DFT results

CuCrF6 (R-3, No. 148), T = 600 K / r²SCAN+U / median mean free path (MFP) of heat-conducting phonons: 12 nm / median group velocity v_g of the heat carriers: 3.6 km/s / median relaxation time of heat-carrying phonons: 3.1 ps
Ir3B2 (Fdd2, No. 43) / r2SCAN / B NQCC (absolute value): 0.300 MHz / highest zero-field quadrupole resonance frequency of the B nuclei: 0.167 MHz